Calculated properties

Ge vacancy near the Al2O3/Ge(001) interface, 7.6 Å inside the Ge from Ge/Al2O3 interface 1 (top (001) face of Ge), site with 4 bonds to Ge by DFT-HSE06 (remark: one site in one model; this method missed its lab check) → A_iso(73Ge) of the atom with the highest spin population, q = -3 -154.4 MHz